First-principles data

With optB86b-vdW, we obtain for KMgLuH6 (space group P3m1) an electron effective mass m* of 0.48 m_0. Calculations on CoGe (space group Pm-3m) with PBEsol yield a crystal density of 9.133 g/cm³, an average nearest-neighbor distance ⟨d_NN⟩ of 2.495 Å, a unit-cell parameter a of 2.881 Å and a ⟨d⟩ from the Ge site to its 8 NNs of 2.495 Å. Experimentally, CoGe (Ni3Sn4 type, C2/m) has a density of 8.24 g/cm³ (pycnometric). With PET-OMAD-S (machine-learned potential), we obtain for hexagonal WSi2 (space group P6222) a ΔH_f of -0.39 eV per atom. Experiment gives WSi2 (I4/mmm) a formation enthalpy of -93.5 kJ/mol, or -0.323 eV/atom (298 K). Calculations on PbCdSSe (space group P3m1, No. 156) (uniaxial strain ε = -1% along [11-20]) with PBEsol yield a volume per atom of 24.5 Å^3/atom. Calculations on Mg2Cu2SiGeO8 (space group Imm2, No. 44) (+3.6% (100) biaxial strain) with PBEsol yield a longest Si–neighbour distance in the first coordination sphere of 1.687 Å and a strain component in the direction normal to (100) of -2.701 %. With PBE, we obtain for Hf2ZrC2N (space group I4mm) a product of resistivity and electron mean free path along the c direction of 14.64 10⁻¹⁶ Ω m². Calculations on niobium dioxide (NbO2) (space group Pbca, No. 61) (+1% (001) biaxial strain) with PBE yield a density of states N(E) averaged over approximately E_F ± 0.4 eV of 0.577 states/eV per atom, a strain energy of 2.922 meV per atom and a mean in-plane stress σ_∥ (positive = tensile) of 4.386 GPa. With LDA, we obtain for ScSiGeNbO8 (space group I-4m2, No. 119) an electron effective mass m* of 2.10 m_0. Calculations on ordered Hf0.5Zr0.5H2 (space group Fd-3m, No. 227) with PET-MAD-S 1.6 (machine-learned potential) yield a volume per atom of 9.0 Å^3/atom. With HSEsol, we obtain for a nanosheet of TlGaSSe a calculated energy gap of 2.20 eV. Calculations on 2H-silicon carbide (uniaxial strain ε = -1% along [11-20]) with EDIP (force field) yield a strain energy of 1.289 meV per atom and a uniaxial normal stress (compression negative) of -3.972 GPa. With PBE, we obtain for Mn3Ni3SbP2 (space group P-6, No. 174) (+2.4% (0001) biaxial strain) a strain component in the direction normal to (0001) of -3.303 %.